Calculated properties

wurtzite GaN (P63mc), O on N's site next to interstitial F, charge 0, Cs symmetry by r2SCAN -> smallest bond length r(O–Ga) at the defect centre (72-site cell, one-point Brillouin-zone sampling) 1.871 Å, smallest bond length r(F–Ga) at the defect centre (72-site cell, one-point Brillouin-zone sampling) 1.911 Å, net integrated spin magnetization 0 μB